Simulation summary

An F atom (in F5W; bonded to W) of the adsorbed product of the step O-H* + WF6 → O-WF5* + HF on hydroxylated rutile SnO₂(110) with surface densities of 4.7 terminal and 4.7 bridging OH per nm² (at a coverage of 0.78/nm²) was studied in HSE06 ΔSCF on r2SCAN+rVV10 geometries (remark: its lab check passed, but had no case like this; the product may have lower forms; less sure, as electrons probably drifted into a level that the hole pulls down), where its F 1s binding energy (referenced to the vacuum level of the adsorbate-free surface, calibrated to one measured line) equals 690.33 eV. Within r²SCAN, (101̄0) cleavage through a layer of substitutional Cd on Al sites in AlN [No. 186] (WZ phase, Cd coverage of the plane 1.62 nm⁻² = 1 per 4 primitive surface cells, cell charge q = 0, interlayer distance at the cut 1.79 Å, both surfaces Al–N terminated) is found to have a maximum local magnetic moment at large rigid separation of 0.48 μ_B. Within harmonic transition-state theory on r2SCAN+rVV10//rev-vdW-DF2, the reaction RhCp(CO)2* → Rh(CO)2* + (Cp)* on Rh(211) precovered with 7.9 NH per nm² (1.78 nm² cell) (remark: the same calculation in rev-vdW-DF2 missed its lab check on clean surfaces' barriers; the slab's lower magnetic state isn't used; may be too fast, as any rise to the separated fragments isn't counted) is found to have a log10(s_r) at 300 °C, with s_r the reactive sticking coefficient without blocking by the layer of 0.0. A surface Ga atom (bonded to 4 O, and to O of the adsorbate; 1.1 Å below the adsorbate-free surface's top heavy atom) beside the adsorbed product of the step O-MoF5* + H2O → O-MoF4(OH)* + HF (earlier: MoF6 binds at O-H and loses F as HF) on amorphous InGaZnO4 with 6.9 OH per nm² (coverage 0.86 per nm²) was studied in PBEsol ΔSCF on r2SCAN+rVV10 geometries (remark: its lab check passed, but had no case like this; one small patch, and a learned potential made the glass; the surface is metastable, as it has a lower form; its calibration, in a metal, may not carry over; the product may have lower forms), where its Ga 2p3/2 binding energy (referenced to the vacuum level of the adsorbate-free surface, calibrated to one measured line) equals 1122.00 eV. A Cu-for-Ge substitution (Cu_{Ge}) in rutile GeO₂ (M_tot = 2 μ_B at q = -1, M_tot = 1 μ_B at q = -2) was studied in HSE06 (remark: such values missed their lab check), where its full width at half maximum of the emission band at 0 K for hole capture at charge -2 equals 0.58 eV. a bilayer of BiTeCl (Cl-Bi-Te from the bottom) on BiTeCl (Te-Bi-Cl from the bottom) sliding from AbC AbC to AbC BcA stacking (sites lettered from the bottom, anions in capitals) was studied in r2SCAN+rVV10 (remark: not checked against measurements), where its lattice const. (fixed to the 1L value) equals 4.247 Å, its magnitude of the electrostatic potential step across a lone BiTeCl layer on this lattice equals 0.980 V, its interlayer binding energy (in AbC BcA stacking) equals 12.66 meV/Å², its sliding activation energy out of AbC BcA stacking equals 34.64 meV per unit cell, its sliding barrier per area (out of AbC BcA stacking) equals 2.218 meV/Å² and its interlayer slip barrier from AbC AbC stacking equals 17.68 meV per unit cell. Within r2SCAN + T-matrix and Boltzmann transport, substitutional Br (Br_{Si}) in Si (defect charge +2, spin moment 1 μ_B, 1×10²⁰ defects per cm³, phonon-electron scattering not included) (remark: this method missed its lab check on dopants that give free carriers; leaves out scattering by the defect's spin or reorientation; rough, as an atom is too loosely held to be harmonic) is found to have a mean phonon scattering rate at 1 THz due solely to defect-induced IFC changes of 0.81 ns⁻¹, a mean phonon scattering rate at 1.5 THz due solely to defect-induced IFC changes of 5.5 ns⁻¹, a mean phonon scattering rate at 2 THz due solely to defect-induced IFC changes of 37 ns⁻¹, a mean phonon scattering rate at 3 THz due solely to defect-induced IFC changes of 83 ns⁻¹, a mean phonon scattering rate at 4 THz due solely to defect-induced IFC changes of 160 ns⁻¹ and a mean phonon scattering rate at 6 THz due solely to defect-induced IFC changes of 89 ns⁻¹. Al substituting for Cu at the coincidence interface of Al-terminated θ-CuAl2(001) with N-terminated WC-type TaN(0001) (1.08 nm² per antisite atom, 3:15 surface unit cells, rotation angle 15°, misfit strains of 0.1% and -3.7% taken up by TaN) was studied in r²SCAN (remark: not checked against measurements; an idealized interface, with no sites tried inside the TaN), where its lowest segregation energy, referenced to a substitutional site in bulk CuAl₂ (negative values favour segregation) equals -0.73 eV. Sc on Zn's site in ZnTe [F-43m] was studied in r2SCAN+rVV10 with HSE06 band edges + a polaron self-interaction correction (remark: a charge may not be stable; such peaks were too low in GaN; this method missed its lab check on levels), where its vertical emission energy for radiative hole capture by the 0 state equals 1.54 eV. A surface Hf atom (bonded to 6 O, and to F of the adsorbate; 3.3 Å below the adsorbate-free surface's top heavy atom) beside intact adsorbed CH2F2 on a-HfO₂ (6.7 OH/nm²) (at a coverage of 0.84/nm²) was studied in r2SCAN ΔSCF on r2SCAN+rVV10 geometries (remark: its lab check passed, but had no case like this; one small patch, and a learned potential made the glass; its calibration, in a metal, may not carry over; less sure for a transition metal in a compound), where its Hf 4f7/2 binding energy (referenced to the vacuum level of the adsorbate-free surface, calibrated to one measured line) equals 20.87 eV. Within HISS, the Sc–N complex (Sc_{Ga}–Nᵢ) in GaN (M_tot = 2 μ_B at q = +1, M_tot = 1 μ_B at q = 0) (remark: such values missed their lab check) is found to have a vertical luminescence energy for conduction-band electron capture, initial defect charge +1 of 0.88 eV, a vertical optical ionization energy, electron to the conduction band, initial charge state 0 of 3.43 eV, an E_em^vert (h⁺ capture, initial q = 0) of 0.63 eV and an E_opt (vertical), hole photoionization to the valence band from charge +1 of 3.18 eV. Within PBEsol, Zn migration by the interstitial mechanism in HfSiO4 [I41/amd] (path: the lowest for long-range travel along one line, charge 0) (remark: not checked against measurements) is found to have a lowest principal value of the elastic dipole difference, saddle point minus orientation-averaged ground state (positive = expansive) of -14.3 eV, a ΔP_2 (ΔP_1 ≤ ΔP_2 ≤ ΔP_3), principal values of the saddle-point elastic dipole minus the orientation-averaged ground-state dipole, positive = expansive of 0.4 eV and a max. principal value of the migration dipole tensor, transition state minus orientational average of the ground state (> 0 for expansion) of 1.6 eV. gaseous SiMe3(NEtMe) (name: (ethylmethylamino)trimethylsilane) was studied in CCSD(T)//ωB97X-D3(BJ) (remark: not checked against measurements), where its ionization energy without geometry relaxation equals 7.99 eV and its IP_ad equals 7.53 eV. the reaction Ni(tmeda)Cl2* → Ni(CH3N(CH2)CH2CH2N(CH3)CH3)Cl2* + H* on Ni/Si-terminated NiSi(111) precovered with 3.9 I per nm² (1.54 nm² cell, tmeda: tetramethylethylenediamine) was studied in RPBE//rev-vdW-DF2 (remark: the barrier may be too high, as the path starts above the reactants' lowest state; the barrier may be too low, as DFT didn't follow the whole path; may be bound too weakly, as this method favours another spin; it binds differently on the clean surface), where its ΔΔE_TS (covered − clean, each vs. gas phase) equals 1.05 eV. Within RPBE//r2SCAN+rVV10, the removal of one surface atom as NF3(g) on initially bare cubic TaN(100), after replacing 2.6 N per nm² by 3 F each (0.77 nm² cell) (remark: not checked against measurements; an upper bound; r2SCAN+rVV10's magnetism here may be an artefact; the starting surface has a lower form) is found to have an E_rem, lowest value among the sites found, any ligands sourced from the surface of 11.71 eV. Within HSE06 + transition-state theory with r2SCAN prefactors, missing oxygen atom in amorphous In-Ga oxide with an In-to-Ga atomic ratio of 1:5 (independent structural model 7 with 180 atoms) (remark: a learned potential made the glass; not checked against measurements) is found to have a lg(D / cm² s⁻¹) at 100 °C, Fermi level at E_C, with trapping at charge 0 of -19.4 and a lg(D / cm² s⁻¹) at 200 °C, Fermi level at E_C, with trapping at charge 0 of -15.8. Within RPBE//r2SCAN+rVV10, the reaction B-N-H* + AlMe3 → B-N-AlMe2* + CH4 (next cycle's ligand exchange; following N-H* + BCl3 → N-BCl2* + HCl and then N-BCl2* + NH3 → N-BCl(NH2)* + HCl and then N-BCl(NH2)* + NH3 → N-B(NH2)2* + HCl; the grafted B is bonded to one NH of the surface) on β-Si₃N₄(0001) slab with 6.0 NH₂ and 6.0 NH surface sites per nm² (1.50 nm² surface cell) (remark: not checked against measurements) is found to have a reactant adsorption energy (negative if bound) of -0.53 eV, a ΔE from infinitely separated reactants to infinitely separated products of -0.91 eV, a reaction energy at the best site found, after byproduct desorption and relative to the separated reactants of -1.18 eV, a relative energy of the adsorbed product state before desorption (separated reactants = 0) of -0.86 eV and a ΔE_des (gaseous product) of -0.05 eV. Si transport along the coincidence interface of Cu(111) with Ru(0001) (13:12 surface unit cells, twist angle 16.1°, in-plane strain in Ru of -2.7% and -2.7%) was studied in RPBE (remark: the same calculation in r2SCAN missed its lab check; an idealized interface), where its E(substitutional Si) − E(most stable Si state there) equals 0.00 eV, its substitutional silicon–copper vacancy pair energy relative to the most stable silicon state there equals 0.67 eV and its energy of interstitial or interstitialcy Si above the most favourable Si configuration there equals 0.95 eV. the reaction Co(iPr-amd)2(g) + 2 SiH4(g) → CoSi2(s) + 2 CH3CH(CH3)NC(CH3)NC(CH3)CH3(g) + 5 H2(g) (iPr-amd: N,N'-diisopropylacetamidinate) was studied in rev-vdW-DF2 (remark: this method missed its lab check, putting depositions too far uphill), where its ΔE_elec of reaction equals -1.27 eV, its ΔG at 200 °C with each gas at 1 bar equals -4.28 eV, its ΔG at 300 °C with each gas at 1 bar equals -4.81 eV and its ΔG at 400 °C with each gas at 1 bar equals -5.36 eV. Within rev-vdW-DF2, HCOOH* dissociating to HCO* + OH* on Ir(211) carrying 1.6 preadsorbed (EtCp) per square nanometre (1.82 nm² surface supercell) (remark: this method missed its lab check on clean surfaces' barriers; any barrier to entering the layer is left out) is found to have a transition-state energy referenced to the vapour-phase reactant of -0.53 eV. Within r2SCAN+rVV10, a single silicon atom adsorbed on a suspended MoSi₂N₄ monolayer is found to have a preferred charge state when the Fermi level lies at the middle of the band gap of 0.00 e. Fe on Ga's site next to Mg on Ga's site in β-Ga2O3 [C2/m] (charge -1, spin 5/2, on the Ga site with 6 O at a mean 2.00 Å and the Ga site with 6 O at a mean 2.00 Å, about C1 symmetry, nucleus: Ga with 4 O at 1.81 to 1.87 Å, 3.26 Å from the atom with the most spin) was studied in HSE06, where its ⁶⁹Ga quadrupole coupling constant equals -17.6 MHz, its EFG asymmetry (V_xx − V_yy)/V_zz equals 0.79, its Voronoi atomic spin population ρ equals 0.009 electrons, its site-projected net spin of s character (PAW sphere) equals 0.003 electrons, its local p-channel spin population (PAW-sphere projection) equals 0.005 electrons and its d contribution to the site's PAW-sphere spin magnetisation equals 0.004 electrons. Within r2SCAN+rVV10, the reaction 1/2 S2(g) → S(surface) on TiN(100) surface carrying 2.8 adsorbed sulfur atoms per nm², with no adsorbates beforehand (surface unit cell of 0.71 nm²) (remark: not checked against measurements; a rebuilt layer, which a real surface needn't reach) is found to have an average reaction energy from zero to this coverage of -1.57 eV and a mean reaction energy between 1.4 nm⁻² and this coverage of -1.36 eV. Within HSE06, a germanium vacancy near the interface of HfO₂/SiO₂ on Si₀.₇₅Ge₀.₂₅(001) coherently strained to Si (at 3.1 Å into Si₀.₇₅Ge₀.₂₅ off interface 4, the Si₀.₇₅Ge₀.₂₅ (001) lower face bordering SiO₂, with bonds to 2 Ge and 2 Si) (remark: one site in one model; not converged with the cell's size; this method missed its lab check) is found to have an effective correlation energy U (negative for negative-U behavior), charge state +1 of 0.23 eV, an effective correlation energy U (negative for negative-U behavior), charge state 0 of 0.34 eV and an effective correlation energy U (negative for negative-U behavior), charge state -1 of 0.29 eV. Within TASK on r2SCAN geometries, heavily Sn-doped Si₃Ge (P-4m2) with 0.521% substitution on the Si sublattice (1.9×10²⁰ cm⁻³) (ordered alloy host, neutral dopants in a periodic supercell, site with 2 Si and 2 Ge neighbors, lattice fixed at undoped r2SCAN values, C_2v site, without spin-orbit coupling) (remark: the same calculation in HSE06 missed its lab check; another form is close in energy, and other methods may prefer it) is found to have a calculated doping-induced band gap change between the host-like band edges of -0.009 eV. Within r²SCAN, O diffusion along the coincidence interface of Cu(001) with TiN(001) (matched at 13:9 surface cells, rotated by 33.7°, TiN strained by 1.5% and 1.5%) (remark: this method missed its lab check; an idealized interface) is found to have a segregation energy, E_seg, with respect to the most stable bulk site in Cu (negative for attraction) of -2.20 eV. Be on In's site next to N on P's site in zinc-blende InP [F-43m] (in its lowest form at each charge) was studied in r²SCAN (remark: the pair may not be bound), where its minimum principal component of the elastic dipole tensor, charge state -1, Fermi level at the valence band maximum (positive for expansion) equals -23.8 eV, its intermediate principal value of the elastic dipole tensor (positive = expansive) for charge state -1, Fermi level at the VBM equals -20.5 eV and its highest elastic dipole principal value for the defect with charge -1, Fermi level at the top of the valence band (expansion positive) equals -20.5 eV. A Si atom (bonded to 1 O at 1.64 Å, 2 Si at 2.33 to 2.35 Å and 1 Ge at 2.39 Å; bonded to the added O; 1.0 Å into the Si0.75Ge0.25 from the interface) at a Si dangling bond (backed by two Si and one Ge, a model of the Pb1 centre) with added OH (charge 0; 0.2 Å into the amorphous SiO2 from the interface) in a stack of SiO₂-capped Si₀.₇₅Ge₀.₂₅(001) pseudomorphically strained to silicon was studied in r2SCAN ΔSCF on HSE06 geometries (remark: atoms' shifts narrowly missed their lab check; one small model of the interface; the alloy is an ordered stand-in; the frozen core made Si's shifts 12% too large in test molecules), where its ΔE_B(Si 2p) relative to the same atom in the defect-free system equals 0.68 eV. Within r2SCAN+rVV10//rev-vdW-DF2, H₂O* → OH* + H* on Al/Cu-terminated η2-CuAl(001) (axes b < c < a) (remark: not checked against measurements) is found to have a reaction energy at infinite separation of the adsorbed species of -0.74 eV. cleavage of SiHCl₃* into SiHCl₂* + Cl* on a tetragonal WSi₂(112) slab terminated by Si and pre-covered by 4.0 N(CH₃)₂ per nm² (1.24 nm² surface supercell) was studied in RPBE//rev-vdW-DF2 (remark: the barrier may be too low, as DFT didn't follow the whole path), where its reverse activation barrier from the separately adsorbed products equals 0.75 eV and its transition-state energy referenced to the vapour-phase reactant equals 1.51 eV. Si–Ge bond cleavage in SiH(OH)₂-GeH₃ (SiGe cluster model) by HF₂⁻ and NH₄⁺ in aqueous solution (extra explicit H2O: 3, etchant: 1 mol/L, preassociated, mechanism: associative) was studied in ωB97M-V/C-PCM//B3LYP-D4 (remark: this method missed its lab check; ωB97M-V's barriers for Ge and SiGe are far above those from measured etch rates), where its Gibbs free energy barrier at 25 °C (largest rise from the reactants or any preceding minimum) equals 60.6 kJ mol⁻¹ and its log10 of the pseudo-first-order Eyring rate constant per bond in s⁻¹ at 25 °C and 1 mol/L preassociated etchant equals 2.2. Within r²SCAN, an unsupported nanowire of diameter 0.97 nm with its axis along [101̄0], made of NbSi₂ [No. 180] (42-atom Nb₁₄Si₂₈ repeat unit) is found to have an average bond length change upon relaxation from the ideal cut of -1.4 % and a largest center-to-center distance between atoms across the nanowire of 8.2 Å.